Simulation summary

The (110) surface of Al3PAsSb (space group C2221) (11.0 Å film) was studied in DFT-LDA, where its ionization potential equals 4.61 eV.
the (110) BeCd2O3 surface (space group Cmc21) (15.0 Å thick film) was studied in HSE12, where its ionization potential equals 6.38 eV.
Within r2SCAN meta-GGA, the (010) HfNb2O8Ti surface (space group Cmm2) (10.1 Å thick film) is found to have an ionization potential of 4.00 eV.
Within r²SCAN+rVV10, a sheet of SnO (space group Pca21) (1 layer) is found to have an ionization potential of 5.63 eV. As measured, SnO (P4/nmm) has an ionisation energy of 4.65 eV (film, p-type, measured in air, photoelectron spectroscopy in air).
Within DFT (PBEsol), the (010) surface of Bi3SbSe6 (space group P21/m) (8.2 Å film) is found to have an ionization potential of 5.22 eV.
Within HSE06+D3, a sheet of HfSn2Se6 (space group P-31m) (1 layer) is found to have an ionization potential of 6.72 eV.
Within r²SCAN+D3(BJ)-ATM, the (100) BaCaCdSb2 surface (space group Cmc21) (7.1 Å thick film) is found to have an ionization potential of 3.79 eV.
Within TASK, a 2D sheet of In2STe (space group R3m) (number of layers: 3) (remark: doubtful) is found to have an ionization potential of 5.98 eV.